Simulation summary

GaN, (In_Ga–F_N) defect complex, charge +1, spin 1/2, about Cs symmetry, nucleus: N with 3 Ga at 1.92 Å and 1 In at 2.12 Å, 2.12 Å from the atom with the most spin; DD-PBE0 on HSE06 geometries (remark: this charge is never the stable one); isotropic ¹⁴N hyperfine coupling a 26.0 MHz; axial ¹⁴N hyperfine coupling b (A∥ = a + 2b) 4.01 MHz; quadrupole coupling eQVzz/h of ¹⁴N -0.28 MHz; net spin on the atom (in its Voronoi cell) 0.082 electrons
AlN, (Li_Al–Be_Al) defect complex, charge -1, spin 1, about C1 symmetry, nucleus: N with 1 Be at 1.78 Å, 2 Al at 1.89 to 1.91 Å and 1 Li at 2.18 Å, with the most spin; PBEsol on HSE06 geometries; isotropic ¹⁴N hyperfine coupling a 7.56 MHz; axial ¹⁴N hyperfine coupling b (A∥ = a + 2b) 14.6 MHz; quadrupole coupling eQVzz/h of ¹⁴N 4.54 MHz; net spin on the atom (in its Voronoi cell) 0.649 electrons